According to r²SCAN, Mg2ZnIn (space group P4/mmm) has a Zn 3d projected DOS at the Fermi level (states/eV per Zn atom) of 0.008, an In 5s projected DOS at the Fermi level (states/eV per In atom) of 0.067 and an In 5p projected DOS at the Fermi level (states/eV per In atom) of 0.54.
At the r²SCAN level, Ti5Ir4Pd (space group P4/mmm) shows a Ti 3d projected DOS at the Fermi level (states/eV per Ti atom) of 1.12, an Ir 5d projected DOS at the Fermi level (states/eV per Ir atom) of 0.35 and a Pd 4d projected DOS at the Fermi level (states/eV per Pd atom) of 0.33.
At the r²SCAN level, Hf2ZrIr (space group Cmcm) shows a Hf 5d projected DOS at the Fermi level (states/eV per Hf atom) of 1.07, a Zr 4d projected DOS at the Fermi level (states/eV per Zr atom) of 1.51 and an Ir 5d projected DOS at the Fermi level (states/eV per Ir atom) of 0.41.
At the r²SCAN level, W6Mn6C (space group Fd-3m) shows a W 5d projected DOS at the Fermi level (states/eV per W atom) of 0.58, a Mn 3d projected DOS at the Fermi level (states/eV per Mn atom) of 0.70 and a C 2p projected DOS at the Fermi level (states/eV per C atom) of 0.080.
At the r²SCAN level, Y2AuGe2 (space group P4/mbm) shows an Y 4d projected DOS at the Fermi level (states/eV per Y atom) of 0.70, an Au 5d projected DOS at the Fermi level (states/eV per Au atom) of 0.12, a Ge 4s projected DOS at the Fermi level (states/eV per Ge atom) of 0.016 and a Ge 4p projected DOS at the Fermi level (states/eV per Ge atom) of 0.20.
According to r²SCAN, Fe2AlGe (space group P4/mmm) has a Fe 3d projected DOS at the Fermi level (states/eV per Fe atom) of 1.07, an Al 3p projected DOS at the Fermi level (states/eV per Al atom) of 0.12, a Ge 4s projected DOS at the Fermi level (states/eV per Ge atom) of 0.007 and a Ge 4p projected DOS at the Fermi level (states/eV per Ge atom) of 0.13.
At the r²SCAN level, FeRh4CuAl2 (space group P4/mmm) shows a Fe 3d projected DOS at the Fermi level (states/eV per Fe atom) of 0.31, a Rh 4d projected DOS at the Fermi level (states/eV per Rh atom) of 0.48, a Cu 3d projected DOS at the Fermi level (states/eV per Cu atom) of 0.36 and an Al 3p projected DOS at the Fermi level (states/eV per Al atom) of 0.12.
According to r²SCAN, MnPd6Cu (space group Fm-3m) has a Mn 3d projected DOS at the Fermi level (states/eV per Mn atom) of 0.15, a Pd 4d projected DOS at the Fermi level (states/eV per Pd atom) of 1.11 and a Cu 3d projected DOS at the Fermi level (states/eV per Cu atom) of 0.20.
At the r²SCAN level, TiTa5Mo6 (space group Immm) shows a Ti 3d projected DOS at the Fermi level (states/eV per Ti atom) of 1.19, a Ta 5d projected DOS at the Fermi level (states/eV per Ta atom) of 0.46 and a Mo 4d projected DOS at the Fermi level (states/eV per Mo atom) of 0.92.
According to r²SCAN, Dy2NiSn6 (space group Cmmm) has a Dy 5d projected DOS at the Fermi level (states/eV per Dy atom) of 0.46, a Ni 3d projected DOS at the Fermi level (states/eV per Ni atom) of 0.26, a Sn 5s projected DOS at the Fermi level (states/eV per Sn atom) of 0.029 and a Sn 5p projected DOS at the Fermi level (states/eV per Sn atom) of 0.23.
According to r²SCAN, ScAuZn2 (space group F-43m) has a Sc 3d projected DOS at the Fermi level (states/eV per Sc atom) of 0.94, an Au 5d projected DOS at the Fermi level (states/eV per Au atom) of 0.068 and a Zn 3d projected DOS at the Fermi level (states/eV per Zn atom) of 0.009.
At the r²SCAN level, VPd12Cu3 (space group P4/mmm) shows a V 3d projected DOS at the Fermi level (states/eV per V atom) of 1.30, a Pd 4d projected DOS at the Fermi level (states/eV per Pd atom) of 1.06 and a Cu 3d projected DOS at the Fermi level (states/eV per Cu atom) of 0.16.
According to r²SCAN, HfZnGe2 (space group P4/nmm) has a Hf 5d projected DOS at the Fermi level (states/eV per Hf atom) of 0.22, a Zn 3d projected DOS at the Fermi level (states/eV per Zn atom) of 0.005, a Ge 4s projected DOS at the Fermi level (states/eV per Ge atom) of 0.022 and a Ge 4p projected DOS at the Fermi level (states/eV per Ge atom) of 0.14.
At the r²SCAN level, MnCoRhSb (space group F-43m) shows a Mn 3d projected DOS at the Fermi level (states/eV per Mn atom) of 0.096, a Co 3d projected DOS at the Fermi level (states/eV per Co atom) of 0.10, a Rh 4d projected DOS at the Fermi level (states/eV per Rh atom) of 0.21, a Sb 5s projected DOS at the Fermi level (states/eV per Sb atom) of 0.044 and a Sb 5p projected DOS at the Fermi level (states/eV per Sb atom) of 0.20.
According to r²SCAN, Pa2CoC2 (space group I4/mmm) has a Pa 6d projected DOS at the Fermi level (states/eV per Pa atom) of 0.31, a Pa 5f projected DOS at the Fermi level (states/eV per Pa atom) of 0.59, a Co 3d projected DOS at the Fermi level (states/eV per Co atom) of 0.27 and a C 2p projected DOS at the Fermi level (states/eV per C atom) of 0.15.
At the r²SCAN level, Ti5Ru6As (space group Immm) shows a Ti 3d projected DOS at the Fermi level (states/eV per Ti atom) of 0.41, a Ru 4d projected DOS at the Fermi level (states/eV per Ru atom) of 0.10, an As 4s projected DOS at the Fermi level (states/eV per As atom) of 0.042 and an As 4p projected DOS at the Fermi level (states/eV per As atom) of 0.009.
According to r²SCAN, La3AuGa3Ge2 (space group P-62m) has a Ge 4p projected DOS at the Fermi level (states/eV per Ge atom) of 0.29.
According to r²SCAN, MgAg2Ga8 (space group C2/m) has an Ag 4d projected DOS at the Fermi level (states/eV per Ag atom) of 0.049, a Ga 4s projected DOS at the Fermi level (states/eV per Ga atom) of 0.074 and a Ga 4p projected DOS at the Fermi level (states/eV per Ga atom) of 0.31.
At the r²SCAN level, LiMnTeO6 (space group P312) shows a Mn 3d projected DOS at the Fermi level (states/eV per Mn atom) of 0.68, a Te 5s projected DOS at the Fermi level (states/eV per Te atom) of 0.003, a Te 5p projected DOS at the Fermi level (states/eV per Te atom) of 0.015 and an O 2p projected DOS at the Fermi level (states/eV per O atom) of 0.51.
According to r2SCAN+rVV10, Sr2CaSnO (space group P4/mmm) has a Sr 4d projected DOS at the Fermi level (states/eV per Sr atom) of 0.007, a Ca 3d projected DOS at the Fermi level (states/eV per Ca atom) of 0.007, a Sn 5s projected DOS at the Fermi level (states/eV per Sn atom) of 0.00, a Sn 5p projected DOS at the Fermi level (states/eV per Sn atom) of 0.010 and an O 2p projected DOS at the Fermi level (states/eV per O atom) of 0.00.
According to r²SCAN, HfNb2Pd (space group P4mm) has a Hf 5d projected DOS at the Fermi level (states/eV per Hf atom) of 0.66, a Nb 4d projected DOS at the Fermi level (states/eV per Nb atom) of 0.86 and a Pd 4d projected DOS at the Fermi level (states/eV per Pd atom) of 0.27.
At the r²SCAN level, W10Si3B3 (space group Fmm2) shows a W 5d projected DOS at the Fermi level (states/eV per W atom) of 0.71, a Si 3p projected DOS at the Fermi level (states/eV per Si atom) of 0.089 and a B 2p projected DOS at the Fermi level (states/eV per B atom) of 0.11.
At the r²SCAN level, La2Pt3AuSi4 (space group P-4m2) shows a La 5d projected DOS at the Fermi level (states/eV per La atom) of 0.63, a La 4f projected DOS at the Fermi level (states/eV per La atom) of 0.098, a Pt 5d projected DOS at the Fermi level (states/eV per Pt atom) of 0.23, an Au 5d projected DOS at the Fermi level (states/eV per Au atom) of 0.13 and a Si 3p projected DOS at the Fermi level (states/eV per Si atom) of 0.34.
According to r²SCAN, Ni3Pt2Cu2 (space group C2/m) has a Ni 3d projected DOS at the Fermi level (states/eV per Ni atom) of 1.33, a Pt 5d projected DOS at the Fermi level (states/eV per Pt atom) of 0.67 and a Cu 3d projected DOS at the Fermi level (states/eV per Cu atom) of 0.25.
According to r²SCAN, NdAuAs2 (space group Pnma) has a Nd 5d projected DOS at the Fermi level (states/eV per Nd atom) of 0.089, an Au 5d projected DOS at the Fermi level (states/eV per Au atom) of 0.036, an As 4s projected DOS at the Fermi level (states/eV per As atom) of 0.014 and an As 4p projected DOS at the Fermi level (states/eV per As atom) of 0.14.
At the r²SCAN level, Ba6Bi6O17 (space group Immm) shows a Ba 5d projected DOS at the Fermi level (states/eV per Ba atom) of 0.012, a Bi 6s projected DOS at the Fermi level (states/eV per Bi atom) of 0.13, a Bi 6p projected DOS at the Fermi level (states/eV per Bi atom) of 0.059 and an O 2p projected DOS at the Fermi level (states/eV per O atom) of 0.10.
At the r²SCAN level, V4Mn2Ga3C3 (space group C2/c) shows a V 3d projected DOS at the Fermi level (states/eV per V atom) of 0.83, a Mn 3d projected DOS at the Fermi level (states/eV per Mn atom) of 0.49, a Ga 4s projected DOS at the Fermi level (states/eV per Ga atom) of 0.015, a Ga 4p projected DOS at the Fermi level (states/eV per Ga atom) of 0.12 and a C 2p projected DOS at the Fermi level (states/eV per C atom) of 0.049.
According to r²SCAN, SrCuIn (space group P21/m) has a Sr 4d projected DOS at the Fermi level (states/eV per Sr atom) of 0.53, a Cu 3d projected DOS at the Fermi level (states/eV per Cu atom) of 0.11, an In 5s projected DOS at the Fermi level (states/eV per In atom) of 0.034 and an In 5p projected DOS at the Fermi level (states/eV per In atom) of 0.74.
According to r²SCAN, K5Bi2F12 (space group C2/m) has a Bi 6s projected DOS at the Fermi level (states/eV per Bi atom) of 0.57, a Bi 6p projected DOS at the Fermi level (states/eV per Bi atom) of 0.003 and a F 2p projected DOS at the Fermi level (states/eV per F atom) of 0.24.
At the r²SCAN level, Cu6AlSi (space group P4/mmm) shows a Cu 3d projected DOS at the Fermi level (states/eV per Cu atom) of 0.097, an Al 3p projected DOS at the Fermi level (states/eV per Al atom) of 0.37 and a Si 3p projected DOS at the Fermi level (states/eV per Si atom) of 0.54.
According to r²SCAN, In3Ga (space group Fm-3m) has an In 5s projected DOS at the Fermi level (states/eV per In atom) of 0.14, an In 5p projected DOS at the Fermi level (states/eV per In atom) of 0.29, a Ga 4s projected DOS at the Fermi level (states/eV per Ga atom) of 0.11 and a Ga 4p projected DOS at the Fermi level (states/eV per Ga atom) of 0.40.
At the r²SCAN level, Sr2TlSi2 (space group Cmmm) shows a Sr 4d projected DOS at the Fermi level (states/eV per Sr atom) of 0.36, a Tl 6s projected DOS at the Fermi level (states/eV per Tl atom) of 0.064, a Tl 6p projected DOS at the Fermi level (states/eV per Tl atom) of 0.49 and a Si 3p projected DOS at the Fermi level (states/eV per Si atom) of 0.30.